CaLa3Pt2 [Pmc21], neutral Ca-on-Pt antisite (next to 2 Ca and 5 La), 24-atom cell, from the pure elements by HSE06 (remark: doubtful: it includes the strain energy of another functional's geometry) => formation energy 4.75 eV
Ti2NbPd [P4/mmm, no. 123], neutral niobium antisite on the titanium site (Nb_Ti), 32-atom cell, chemical potentials of the pure elements by PBEsol => formation energy 0.37 eV
KMgAgSe2 [Cmme, no. 67], neutral silver antisite on the magnesium site (Ag_Mg), 30-atom cell, chemical potentials of the pure elements by HSE06 (remark: doubtful: it includes the strain energy of another functional's geometry) => formation energy 3.31 eV
Zr3NbSi4C8 [Pm, no. 6], neutral silicon-site vacancy (V_Si) (site 4 of 4), 32-atom cell, chemical potentials of the pure elements by rev-vdW-DF2 (remark: doubtful: it includes the strain energy of another functional's geometry) => formation energy 3.69 eV
Ca2Au3InGa4 [P-4m2, no. 115], neutral calcium antisite on the gold site (Ca_Au) (5-fold site), 30-atom cell, chemical potentials of the pure elements by PBEsol => formation energy 2.04 eV
Ca2AuGa [Fm-3m, no. 225], neutral gallium-site vacancy (V_Ga), 32-atom cell, chemical potentials of the pure elements by PET-MAD-S 1.6 (machine-learned potential) => formation energy 0.37 eV
BaBe2ZnB2O6F2 [P-3, no. 147], neutral fluorine-site vacancy (V_F), 42-atom cell, chemical potentials of the pure elements by SevenNet-0 (machine-learned potential) => formation energy 5.38 eV
NbPtS3Se [Pm, no. 6], neutral sulfur-site vacancy (V_S) (site 3 of 3), 24-atom cell, chemical potentials of the pure elements by LDA (remark: doubtful: it includes the strain energy of another functional's geometry) => formation energy 1.35 eV
Nb2CSe2 [P-3m1, no. 164], neutral interstitial carbon (C_i), 35-atom cell, chemical potentials of the pure elements by PET-OMat-S (machine-learned potential) (remark: doubtful: it includes the strain energy of another functional's geometry) => formation energy 3.55 eV
ZrZn3 [P63/mmc, no. 194], neutral zinc antisite on the zirconium site (Zn_Zr), 24-site supercell, μ_Zn at the Zn-rich limit by mBEEF (remark: doubtful: it includes the strain energy of another functional's geometry) => formation energy 0.94 eV
NbNiCuAl [F-43m, no. 216], neutral nickel-site vacancy (V_Ni), 32-atom cell, chemical potentials of the pure elements by SevenNet-0 (machine-learned potential) => formation energy 1.41 eV
Sc12TiIn3 [P4/mmm, no. 123], neutral scandium antisite on the indium site (Sc_In) (site 2 of 2), 32-atom cell, chemical potentials of the pure elements by MACE-MPA-0 (machine-learned potential) => formation energy 1.69 eV
Pt3Cu [Cmmm], neutral Cu-on-Pt antisite (next to 2 Cu and 10 Pt), 32-atom cell, Pt-rich by r2SCAN+D3(BJ)-ATM => formation energy 0.62 eV
In3Ga5Se6S2 [P3m1, no. 156], neutral gallium antisite on the indium site (Ga_In) (site 3 of 3), 48-atom cell, chemical potentials of the pure elements by rVV10 => formation energy -0.30 eV
VPd5Au2 [I4/mmm, no. 139], neutral palladium antisite on the vanadium site (Pd_V), 32-atom cell, chemical potentials of the pure elements by r2SCAN+D3(BJ) (remark: doubtful: it includes the strain energy of another functional's geometry) => formation energy 0.67 eV
Nb4AuZnC2 [P-6m2], neutral Nb-on-Au antisite, 32-atom cell, from the pure elements by r²SCAN => formation energy 0.61 eV
La4Ge3 [I-43d, no. 220], neutral interstitial hydrogen atom (H_i), 28-site supercell, μ_La at the La-rich limit by SevenNet-0 (machine-learned potential) => formation energy -0.67 eV
Sr3MoO6 [R-3, no. 148], neutral interstitial strontium (Sr_i), 40-atom cell, chemical potentials of the pure elements by PBEsol => formation energy 0.61 eV
Mg2HgZnTe4 [Pm, no. 6], neutral tellurium-site vacancy (V_Te) (next to 1 Hg and 3 Mg), 32-atom cell, chemical potentials of the pure elements by r²SCAN => formation energy 2.24 eV
Ca2RhAl3 [R-3m, no. 166], neutral calcium antisite on the aluminum site (Ca_Al), 24-atom cell, chemical potentials of the pure elements by r2SCAN+SOC => formation energy 2.13 eV
Rh3Ni [Pmmm], neutral Rh-on-Ni antisite, 32-atom cell, Rh-rich by r²SCAN (remark: doubtful: the cells may differ in a second way, such as a distortion that only some of them made, so their differences needn't come from the stated change) => formation energy 0.14 eV
ZrPd3 [I4/mmm, no. 139], neutral palladium antisite on the zirconium site (Pd_Zr), 32-site supercell, μ_Zr at the Zr-rich limit by r²SCAN => formation energy 3.65 eV
Ga2AlP3 [Pm, no. 6], neutral gallium-site vacancy (V_Ga) (site 4 of 4), 24-atom cell, chemical potentials of the pure elements by LDA (remark: doubtful: it includes the strain energy of another functional's geometry) => formation energy 4.45 eV
Hf2Rh6C [Fm-3m, no. 225], neutral interstitial hydrogen atom (H_i), 36-atom cell, chemical potentials of the pure elements by PBEsol => formation energy 0.18 eV